Simulation summary

According to DFT-HSE06, Sb substituting for Cu in delafossite CuAlO2 [R-3m] (1 in 13) has a substitution energy E_sub of 1.77 eV.
According to DFT-PBEsol, a Cu_Ag center in Ca4AuAg2 [No. 166] (1 in 8) has a substitution energy E_sub of 0.59 eV.
At the DFT-r2SCAN level, a Cr_Ca center in CaCu2O3 [No. 59] (1 in 8) (remark: doubtful) shows a substitution energy E_sub of 1.37 eV.
At the DFT-HSE06 level, vanadium replacing Sn in SrSnS3 [No. 148] (1 in 6) shows a substitution energy E_sub of -1.51 eV.
At the r2SCAN+SOC level, I substituting for Te in CuSbTe [P213] (1 in 8) (remark: doubtful: it includes the strain energy of another functional's geometry) shows a substitution energy E_sub of 0.36 eV.
At the DFT-HSE06 level, Ti substituting for V in sulvanite-type Cu3VTe4 [P-43m] (1 in 4) (remark: doubtful: it includes the strain energy of another functional's geometry) shows a substitution energy E_sub of -0.68 eV.
According to r2SCAN+D3(BJ)-ATM+SOC, an Ag_Cd center in BeCdGe2P4 [No. 82] (1 in 5) has a substitution energy E_sub of 1.26 eV.
According to OFR2, Ge substituting for Sn in kesterite Cu2ZnSnSe4 [I-4] (1 in 4) (remark: doubtful: it includes the strain energy of another functional's geometry) has a substitution energy E_sub of 0.32 eV.
At the vdW-DF-C09 level, Cd substituting for Sn in Sr2SnO4 [Cmce] (1 in 4) shows a substitution energy E_sub of 4.79 eV.
According to AM05, a Li_Mg center (site 1 of 2) in Mg2PbMnO6 [No. 146] (1 in 8) (remark: doubtful: it includes the strain energy of another functional's geometry) has a substitution energy E_sub of 2.86 eV.
At the DFT-HSE06 level, Ga substituting for Be (site 1 of 2) in MgBe2Te3 [Cc] (1 in 12) shows a substitution energy E_sub of 1.31 eV.
At the DFT-PBEsol level, a Mo_Si center in Fe2Si [No. 164] (1 in 12) shows a substitution energy E_sub of 1.68 eV.
According to DFT-HSE06, a Eu_Ca center (next to 5 Ca, 8 Mg and 1 Sc) in Ca3Mg4Sc [No. 123] (1 in 12) (remark: doubtful: it includes the strain energy of another functional's geometry) has a substitution energy E_sub of 0.01 eV.
According to PET-MAD-S 1.6 (machine-learned potential), a P_Te center (site 3 of 3) in Nb2W2Se5Te3 [No. 1] (1 in 6) (remark: doubtful: it includes the strain energy of another functional's geometry) has a substitution energy E_sub of 0.16 eV.
According to DFT-r2SCAN, a Sn_In center (site 2 of 2) in In2Al5As5Sb2 [No. 8] (1 in 6) (remark: doubtful) has a substitution energy E_sub of 1.37 eV.
According to DFT-HSE06, a Te_S center in chalcopyrite CuAlS2 [No. 122] (1 in 16) (remark: doubtful: it includes the strain energy of another functional's geometry) has a substitution energy E_sub of 1.41 eV.
According to SevenNet-0 (machine-learned potential), Cd substituting for Fe in FeIr3 [Pm-3m] (1 in 8) has a substitution energy E_sub of 1.29 eV.
At the r2SCAN+rVV10 level, a Li_Au center (12-fold site) in Au7Cu2 [No. 189] (1 in 21) (remark: doubtful: it includes the strain energy of another functional's geometry) shows a substitution energy E_sub of -1.18 eV.
According to DFT-r2SCAN, a La_Sr center in Sr2Pd4GeAs3 [No. 21] (1 in 6) has a substitution energy E_sub of -0.94 eV.
According to BEEF-vdW, a Ca_Y center in Y2IrNi [No. 225] (1 in 16) (remark: doubtful: it includes the strain energy of another functional's geometry) has a substitution energy E_sub of 0.83 eV.
According to DFT-HSE06, an Au_Si center in CsCl-type RuSi (1 in 16) (remark: doubtful) has a substitution energy E_sub of 3.33 eV.
At the DFT-r2SCAN level, Br substituting for Cl (site 1 of 2) in Cs2NbOCl5 [I4mm] (1 in 20) shows a substitution energy E_sub of 0.42 eV.
According to rVV10, a Te_Se center (site 2 of 4) in TiHf2TaSe8 [No. 10] (1 in 16) has a substitution energy E_sub of 0.64 eV.
At the DFT-PBEsol level, a Te_Po center in Ba2CuPoO6 [No. 225] (1 in 4) shows a substitution energy E_sub of -1.63 eV.